DFT results

Formula, Space group, Functional, m_h* (harmonic average over directions) [m_0]
Ra1 Se1 Sr1 Te1, R3m, SCAN, 0.490